Formula	Symmetry	Case	Theory	Frequency of the lowest Γ-point optical mode (negative values denote imaginary frequencies) [cm-1]
ordered SnS0.5Se0.5	P4/mmm	+1.6% strain applied along the [100] axis	WC	-57.22